[DFT-r2SCAN] weberite-type Ag2Te2O7, -1.5% biaxial strain parallel to (001): strain energy per atom = 4.272 meV atom⁻¹, half-trace of the in-plane stress tensor (compression negative) = -3.460 GPa
[PET-OMat-S (machine-learned potential)] La3TiO4Cl5 [Pnma], -3% (100) biaxial strain, out-of-plane dimension fixed: strain energy per atom = 19.99 meV atom⁻¹, half-trace of the in-plane stress tensor (compression negative) = -5.909 GPa
[DFT-PBEsol] lead magnesium selenide Pb3Mg2Se5 [R-3m], +2% biaxial strain parallel to (11-20): strain energy per atom = 5.888 meV atom⁻¹, half-trace of the in-plane stress tensor (compression negative) = 1.870 GPa
[DFT-r2SCAN] Ga6AlAs6Sb [R3m], -1.5% biaxial strain parallel to (11-20): strain energy per atom = 5.374 meV atom⁻¹, half-trace of the in-plane stress tensor (compression negative) = -2.378 GPa
[PET-MAD-S 1.6 (machine-learned potential)] pyrite-type GeN2 [Pa-3], under uniaxial strain of -1% in the [111] direction: strain energy per atom = 1.434 meV atom⁻¹, uniaxial stress (tension positive) = -5.312 GPa
[DFT-r2SCAN] ferroelectric orthorhombic ZrO2, +3% biaxial strain parallel to (010) (remark: doubtful: two programs disagree under PBEsol): strain energy per atom = 20.89 meV atom⁻¹
[HSE12s] Au-Ag-Cd compound Au4Ag2Cd3 [C2/m], -2.4% biaxial strain parallel to (010) (remark: doubtful: the k-mesh, or the interpolation on it, may be too coarse): strain energy per atom = 10.73 meV atom⁻¹, half-trace of the in-plane stress tensor (compression negative) = -2.623 GPa
[PET-OMAD-S (machine-learned potential)] GaAl6Sb4As3 [R3m], +3% biaxial strain in the (0001) plane, other dimensions held: strain energy per atom = 18.70 meV atom⁻¹, half-trace of the in-plane stress tensor (compression negative) = 3.560 GPa